DFT results

Au8ZnAl2 (P-1, no. 2)
functional: PET-OMAD-S (machine-learned potential)
volume: 17 Å³ per atom